monoclinic Sr3Ag8Sn [Cm, no. 8], neutral Ar interstitial defect (Ar_i), 36-atom supercell; DFT-HSE06; average DOS within approximately ±0.4 eV of the Fermi level: 0.320 states/eV per atom